{"compound": "trigonal ordered Ta0.5Nb0.5N", "space_group": "P-3m1", "system": "neutral V_Nb, cell size N_atoms = 36", "method": "vdW-DF3-opt1", "D(E) averaged from about 0.4 eV below to about 0.4 eV above E_F [states/eV per atom]": 0.337}
{"compound": "Ni4GeSi3", "space_group": "Pmn21", "method": "r2SCAN meta-GGA", "calculated bandgap [eV]": 0.00}
{"compound": "Ru3CoAl4", "system": "slab model of the (100) surface, t_film ≈ 8 Å, surface ∥ parent {110}_cubic, outermost Al → Si", "method": "DFT (PBEsol)", "vacuum work function [eV]": 4.92}
{"compound": "Sc4Ir2Si", "system": "(0001) film, about 15 Å thick (on the ordered crystal's own axes), with Hf for the outermost Sc", "method": "DFT (PBEsol)", "vacuum work function [eV]": 3.02}
{"compound": "tetragonal ordered Ta2.5Nb0.5Rh", "space_group": "P-4m2", "system": "neutral V_Ta (site 2 of 2), cell size N_atoms = 32", "method": "r2SCAN meta-GGA", "D(E) averaged from about 0.4 eV below to about 0.4 eV above E_F [states/eV per atom]": 0.693}
{"compound": "Ca5VO6", "space_group": "C2/m", "system": "neutral Ca vacancy (site 1 of 3), 36-atom cell", "method": "HSE06 hybrid DFT", "remark": "not the ground state", "calculated energy separation between the highest filled and lowest empty states [eV]": 0.038, "total magnetic moment per cell [Bohr magnetons]": 7, "highest spin magnetic moment among all atomic sites [Bohr magnetons]": 2.054}
{"compound": "cubic RhCoZnSn (110) surface", "space_group": "F-43m", "system": "8.6 Å slab", "method": "HISS", "D(E) averaged from about 0.2 eV below to about 0.2 eV above E_F [states/eV per atom]": 0.311, "spin polarization ratio near the Fermi energy [%]": -9.21, "highest spin magnetic moment among all atomic sites [Bohr magnetons]": 1.853}
{"compound": "hexagonal VMo2CrN4 (11-20) surface", "space_group": "P-6m2", "system": "4.1 Å slab", "method": "r2SCAN meta-GGA", "vacuum work function [eV]": 4.08}
{"compound": "monoclinic V8Al", "space_group": "C2/m", "method": "DFT (PBEsol)", "D(E) averaged from about 0.4 eV below to about 0.4 eV above E_F [states/eV per atom]": 1.307}
{"compound": "trigonal Ti6NO (10-11) surface", "space_group": "P-31c", "system": "8.0 Å slab", "method": "HSE06 hybrid DFT", "vacuum work function [eV]": 3.16}
{"compound": "orthorhombic platinum silicide", "method": "rMS-RPBEl", "D(E) averaged from about 0.4 eV below to about 0.4 eV above E_F [states/eV per atom]": 0.235}
{"compound": "tetragonal germanium dioxide", "space_group": "I-4", "system": "Al_Ge, 1 out of 12", "method": "r2SCAN meta-GGA", "length of lattice vector a [Å]": 9.055, "lattice constant c [Å]": 5.092, "average nearest-neighbor distance at the 4-coordinate dopant site [Å]": 1.743, "relative change in volume per atom [%]": 1.610}
{"compound": "Pt6AgSn", "space_group": "P4/mmm", "system": "Li substituting for Ag, 1 in 4", "method": "r2SCAN meta-GGA", "substitution energy E_sub [eV]": -1.71}
{"compound": "tetragonal MgZn2O3", "space_group": "I4/mmm", "system": "Hg_Zn, 1 out of 10", "method": "r2SCAN meta-GGA", "length of lattice vector a [Å]": 3.043, "lattice constant c [Å]": 12.88, "average nearest-neighbor distance at the 6-coordinate dopant site [Å]": 2.310, "relative change in volume per atom [%]": 3.656}
{"compound": "CoNiAs", "space_group": "P-62m", "system": "(10-10) surface, 5.2 Å film", "method": "AM05", "remark": "doubtful: it includes the strain energy of another functional's geometry", "γ_surf [J m-2]": 1.72}
{"compound": "monoclinic Lu4PdPt3Si4", "space_group": "C2", "method": "BEEF-vdW", "D(E) averaged from about 0.4 eV below to about 0.4 eV above E_F [states/eV per atom]": 0.556}
{"compound": "tetragonal Co2Cu2Al (101) surface", "space_group": "I4/mmm", "system": "8.2 Å slab", "method": "DFT-LDA", "vacuum work function [eV]": 4.27}
{"compound": "tetragonal RuCo2Cu", "space_group": "P4/mmm", "method": "r2SCAN meta-GGA", "D(E) averaged from about 0.4 eV below to about 0.4 eV above E_F [states/eV per atom]": 0.568, "spin polarization ratio near the Fermi energy [%]": -23.17, "highest spin magnetic moment among all atomic sites [Bohr magnetons]": 2.042}
{"compound": "InTe", "space_group": "C2/m", "system": "neutral Te-on-In antisite (site 3 of 3), 36-atom cell, In-rich", "method": "r2SCAN+D3(BJ)", "remark": "doubtful", "defect formation enthalpy ΔH_f [eV]": 3.04}
{"compound": "Sc4Ir3Ag", "space_group": "R-3m", "system": "neutral Sc vacancy (next to 3 Ag, 5 Ir and 6 Sc), 32-atom cell", "method": "r2SCAN+SOC", "D(E) averaged from about 0.4 eV below to about 0.4 eV above E_F [states/eV per atom]": 0.463}
{"compound": "cubic Cs2RbFeF6 (110) surface", "space_group": "Fm-3m", "system": "13.0 Å slab", "method": "r2SCAN meta-GGA", "highest spin magnetic moment among all atomic sites [Bohr magnetons]": 4.173}
{"compound": "Cs2I3Br", "space_group": "Cm", "method": "CAM-B3LYP", "VRH shear modulus G [GPa]": 1.81, "Young's modulus (Voigt–Reuss–Hill average) [GPa]": 4.92, "maximum phonon frequency at Γ (simulation cell) [1/cm]": 183.9, "isotropic Poisson ratio (VRH)": 0.358, "longitudinal acoustic velocity (polycrystalline average) [km/s]": 1.552, "polycrystalline transverse sound velocity [km/s]": 0.730}
{"compound": "Sc3Ir2Cu", "space_group": "Cmmm", "system": "neutral He interstitial, 24-atom cell", "method": "r2SCAN meta-GGA", "maximum displacement of a host atom from its unrelaxed position [Å]": 0.476}
{"compound": "trigonal Y3As2Bi (10-10) surface", "space_group": "P-3m1", "system": "7.2 Å slab", "method": "r2SCAN meta-GGA", "mean nearest-neighbor separation [Å]": 2.745, "distance between the top and bottom atomic planes of the slab [Å]": 5.731, "shortest interatomic distance d_min [Å]": 2.666}
{"compound": "YHf5N6", "space_group": "C2/m", "method": "PET-OMat-S (machine-learned potential)", "VRH shear modulus G [GPa]": 143.3, "Young's modulus (Voigt–Reuss–Hill average) [GPa]": 357.2, "isotropic Poisson ratio (VRH)": 0.246, "longitudinal acoustic velocity (polycrystalline average) [km/s]": 5.898, "polycrystalline transverse sound velocity [km/s]": 3.422, "Debye temperature derived from elastic moduli [K]": 493.2}
{"compound": "trigonal In5GaP4As2", "space_group": "P3m1", "system": "neutral As_i, cell size N_atoms = 36", "method": "r2SCAN meta-GGA", "maximum displacement of a host atom from its unrelaxed position [Å]": 1.357}
{"compound": "orthorhombic Sc3TiN4", "space_group": "Cmmm", "system": "neutral N_i, cell size N_atoms = 32", "method": "DFT (PBEsol)", "D(E) averaged from about 0.4 eV below to about 0.4 eV above E_F [states/eV per atom]": 0.185}
{"compound": "cubic CmO2 (311) surface", "space_group": "Fm-3m", "system": "9.7 Å slab", "method": "PBEsol+SOC", "remark": "doubtful", "calculated bandgap [eV]": 0.00}
{"compound": "rhombohedral LaZr4Se8", "space_group": "R-3m", "system": "Ti_Zr (site 2 of 2), 1 out of 16", "method": "DFT (PBEsol)", "D(E) averaged from about 0.4 eV below to about 0.4 eV above E_F [states/eV per atom]": 0.424}
{"compound": "tetragonal SrTe3", "space_group": "P-42_1m", "method": "HSE06 hybrid DFT", "length of lattice vector a [Å]": 7.874, "lattice constant c [Å]": 4.279, "ρ_calc [g/cm³]": 5.890, "mean nearest-neighbor separation [Å]": 2.970, "mean shortest distance from Te to any other atom [Å]": 2.784}
{"compound": "monoclinic Ba3Pd7In2 (100) surface", "space_group": "C2/m", "system": "9.4 Å slab", "method": "r2SCAN meta-GGA", "vacuum work function [eV]": 3.22}
{"compound": "rhombohedral Hf3N", "space_group": "R-3c", "method": "r2SCAN+SOC", "D(E) averaged from about 0.2 eV below to about 0.2 eV above E_F [states/eV per atom]": 0.626}